Calculated properties

Within DFT-LDA, a (110) slab of Co3Zn [#123] (5.3 Å film) is found to have a net moment of 1.21 μB per atom.
A nanosheet of CrNbS5 [#11] (2 layers) was studied in HISS, where its net moment equals 0.43 μB per atom.